Computed values

Crystal & Space group & System & Theory & Remark & Result \\
\hline
AlRh & Pm$\bar{3}$m & Co incorporated on the Rh sublattice & r²SCAN & - & Co Bader charge -1.30 e; Co site moment, m(Co) 1.16 μB; defect relaxation volume -2.5 Å³; shortest cobalt-aluminum distance 2.53 Å; shortest cobalt-rhodium distance 2.98 Å \\
pristine iridium (111) substrate & - & Co atom (in C11H10Co2O5; bonded to 5 C and Co) of the adsorbed product of the step CCTBA → CO* + C11H10Co2O5* (CCTBA dissociates at its Co-C bond), adsorbate coverage of 0.98 per nm² & r²SCAN on r²SCAN+rVV10 geometries & the product may have lower forms & ground-state Bader charge of Co 0.57 e \\